{"formula": "NbSiTi", "sg": "P31m, trigonal", "case": "Mg substitutional on Ti, sublattice concentration 1/9", "xc": "PET-OMat-S (machine-learned potential)", "substitution energy [eV]": 1.27}
{"formula": "Hf7NbRh2Zn2", "sg": "P4mm, tetragonal", "case": "mid pair", "xc": "GGA-PBEsol", "remark": "doubtful", "interaction energy of the pair (negative for attraction) [eV]": 0.008}